Simulation summary

one CO molecule on free-standing monolayer h-BN with a ten-atom hole (two fused rings) whose 8 rim atoms each carry one H, the relaxed defect's two sides differ, and one is called the upper by RPBE-D3(0) on r2SCAN+rVV10 geometries (remark: r2SCAN+rVV10 missed its lab check on the few such cases measured; partly strain, at r2SCAN+rVV10's lattice constant) => barrier to pass through the sheet from its physisorption well on the upper side 0.11 eV
amorphous mixed oxide of indium, gallium and zinc in the atomic proportions 2:1:3, Zn atom (neighbours O at 1.93, 1.93, 1.97 and 2.00 Å; nearest metal Zn at 2.82 Å; 3.79 Å from the defect) at interstitial H (charge +1; as a hydroxyl; nearest metals Zn at 2.3 Å, Zn at 2.4 Å, Ga at 2.5 Å, In at 2.9 Å and In at 2.9 Å) by HSE06 ΔSCF on r2SCAN geometries (remark: not checked against measurements; a learned potential made the glass; without the cell's charged background, about 0.2 eV higher per unit of positive charge) => XPS chemical shift ΔE_b of the Zn 2p level relative to its mean in the defect-free film -0.03 eV
tantalum (Ta) (space group Im-3m, no. 229), migration of a substitutional Co impurity atom into a neighboring V_Ta, 2.86 Å jump with fractional vector 0.5, 0.5, 0.5 by r2SCAN + a wind-force scattering model (remark: this method missed its lab check; rough, as its electronic state may switch along the path; its sign is often wrong in transition metals) => electron-wind coefficient K = Z*_wind ρ for current along the jump (negative for a push along the electron flow) 72 μΩ-cm
monoclinic hafnium oxide (space group P21/c, no. 14), Mo_i defect, net spin 0 μB at charge +6 and 1 μB at charge +5 by r²SCAN (remark: an unsure charge correction; one charge would lose its carrier to a band; such energies were too low in their lab check) => classical (Franck-Condon) emission energy for radiative electron capture at charge +6 3.95 eV
pristine copper (111) surface, one impact of a neutral 50 eV Ar atom, incident along the normal, aimed at a point 0.1 Å from the middle of the widest gap between the top atoms, on a line that passes 1.36 Å from Cu at the top and 1.47 Å from Cu at the top, slab at 0 K, depths below the host's highest atom, negative above it by r2SCAN molecular dynamics (remark: one trajectory, not a mean) => kinetic energy (KE) of the bombarding particle after 22.7 fs 26.50 eV, kinetic energy (KE) of the bombarding particle after 29.2 fs 16.89 eV, kinetic energy (KE) of the bombarding particle after 90.4 fs 0.15 eV, kinetic energy (KE) of the bombarding particle after 213.7 fs 0.78 eV, kinetic energy (KE) of the bombarding particle after 301.7 fs 2.88 eV, kinetic energy (KE) of the bombarding particle after 353 fs 3.01 eV
InGaZnO4 (space group P2/m), vacancy of Ga, with its cations ordered, net spin 0 μB at charge -1 and 1 μB at charge -2, in a metastable form at charge -1 by DD-r2SCAN (remark: one charge is never the lowest (negative U); the same atoms are lower as another defect; a lower electronic state was found) => mass-weighted displacement ΔQ between charge states -1 and -2 3.37 amu^½ Å, largest atom displacement on changing charge state, -1/-2 0.18 Å
PtSrGe (space group P213, no. 198), r2SCAN structure by PBEsol + Boltzmann transport with a constant mean free path (remark: not checked against measurements) => orbital magnetoresistance with the field perpendicular to the current (three-axis average, field × mean free path = 100 T nm) 1.0 %, orbital magnetoresistance with the field perpendicular to the current (three-axis average, field × mean free path = 1000 T nm) 44 %, orbital magnetoresistance with field parallel to current (average of three axes, B times mean free path = 100 T nm) 0.41 %, orbital magnetoresistance with field parallel to current (average of three axes, B times mean free path = 1000 T nm) 7.8 %
amorphous Ga-Zn oxide (Ga:Zn = 1:1), Ga atom (bonded to 4 O; 3.76 Å from the defect) at an O vacancy (charge 0; the missing O was bonded to 2 Ga and 1 Zn; nearest metals Ga at 1.4 Å, Zn at 1.8 Å, Ga at 2.1 Å, Ga at 3.3 Å and Zn at 3.3 Å) by LAK on r2SCAN geometries (remark: such values missed their lab check; a learned potential made the glass) => ⁷¹Ga quadrupolar coupling constant C_Q 14.2 MHz